LAK on r2SCAN geometries gives an O atom (bonded to 3 In and 1 Zn; to 3 In without the defect; 3.20 Å from the defect) at interstitial H (charge -1; as a hydroxyl; nearest metals Zn at 2.4 Å, Zn at 2.5 Å, In at 2.5 Å, Zn at 2.5 Å and In at 2.9 Å) in amorphous In-Ga-Zn oxide (In:Ga:Zn = 5:1:6) (remark: such values missed their lab check; a learned potential made the glass; metals trap two of the electrons, and in HSE06 such forms are almost never as stable as charge +1; includes a lasting rearrangement of the glass; the sign means little, as η is near 1) a ¹⁷O quadrupolar coupling constant C_Q of -2.69 MHz.
r2SCAN+rVV10 gives a wurtzite-phase AlN(0001) capacitor with SrO-terminated SrMoO3(001) top and bottom electrodes shorted together (8 cation planes thick, cubic perovskite SrMoO3 strained to fit the film, single domain) (remark: not checked against measurements; an electrode reconstructed; an interface reacted; sensitive to spin) a dielectric displacement at the film centre of 114.8 μC/cm2.
vdW-DF2 gives Hf(OMe)4 adsorbed on bare RuO2(110) (non-dissociative adsorption, θ = 0.85 nm⁻²) a shortest Hf-O bond length between adsorbate and surface of 2.32 Å.
LC-ωPBE-D3(BJ)/SMD//B3LYP-D4 with no outer waters and a literature proton hydration energy gives the ionization of C2H3O3⁻ to its conjugate base C2H2O3²⁻ and H⁺ in aqueous solution (ligand, in any protonation state: glycolate) (remark: the same calculation in ωB97M-V/SMD missed its lab check; the method's mean absolute error on like measurements is 3.8 log units) an acid dissociation constant (pKa) at 25 °C of 28.4.
BEEF-vdW on rev-vdW-DF2 geometries predicts that an ordered monolayer of the silanetriol C18H40O3Si (O-H* + R-Si(OH)3 → O-Si(OH)2R* + H2O, R = octadecyl) on 4H-SiC(0001), with one OH on each top Si atom (4.88 molecules per nm², 2 per cell) (remark: this kind of calculation missed its lab check; on the hexagonally stacked one of this polytype's two terraces; such changes were mostly too negative; the silanes aren't cross-linked) has a coating-induced vacuum level shift without band bending of 0.86 eV.
CCSD(T)//PBE0-D3(BJ) gives the gas-phase reaction Y(NH2)3 → Y(NH2)2 + NH2 (remark: not checked against measurements) a bond dissociation enthalpy at 298 K of 405.6 kJ mol⁻¹.
r2SCAN+rVV10 on r2SCAN geometries predicts that a single interstitial La atom in a-Ga2O3 (charge q = +3, EF − E_VBM = Eg/2, mean of the per-cell minimum-energy sites) (remark: not checked against measurements; a learned potential made the glass) has an E_sol (ref. bulk La) of -7.76 eV and a solution energy relative to a free La atom of -11.98 eV.
HSE06 on r2SCAN+rVV10 geometries gives tetragonal P42/nmc HfO2 co-doped with Y on 6.25% of cation sites and F on 3.12% of anion sites (zero stress, one Hf30Y2O62F2 special quasirandom structure (SQS)) (remark: not checked against measurements; the tetragonal cell is distorted, and is tetragonal only on average) a highest occupied level relative to that of the polar Pca2_1 phase, aligned at the anions of -0.07 eV and a conduction-band offset relative to the polar Pca21 phase (anion-aligned) of 0.02 eV.
HSE06 on r2SCAN geometries predicts that an In atom (neighbours O at 2.09, 2.16, 2.16, 2.31 and 2.57 Å; nearest metal Ga at 3.18 Å; 2.05 Å from the defect) with the most spin in its sphere at an O vacancy holding one H (charge 0; as H on metal; the missing O was bonded to 1 In, 1 Ga and 2 Zn; nearest metals In at 2.0 Å, In at 2.0 Å, Zn at 2.1 Å, Ga at 2.6 Å and Zn at 3.3 Å) in amorphous indium gallium zinc oxide with an atomic ratio of In:Ga:Zn = 1:1:2 (remark: a learned potential made the glass; it may ionize in a larger cell; this form is never the stable one in HSE06) has a Ns↑ − Ns↓ in the atom's PAW sphere of 0.078 electrons, a p-electron spin moment of the atom within its PAW sphere of 0.041 electrons and a local d spin magnetization in the PAW sphere of 0.011 electrons.
PBE0-D3(BJ)//ωB97X-D3(BJ) gives the gas-phase dissociative electron attachment e⁻ + V(O)Me → VO⁻ + CH3 (remark: not checked against measurements) a thermodynamic threshold energy at 0 K of 1.26 eV.
optB88-vdW//rev-vdW-DF2 predicts that O* on Mo(110) (remark: the same calculation in rev-vdW-DF2 missed its lab check) has a formation energy ΔEf with respect to gaseous H2O and H2 of -1.91 eV.
optB88-vdW//rev-vdW-DF2 gives *SiBrCl → *SiBr + *Cl on NbSi2(10-12) (Si-terminated) (remark: the same calculation in rev-vdW-DF2 missed its lab check) an Ea from the adsorbed reactant of 0.24 eV.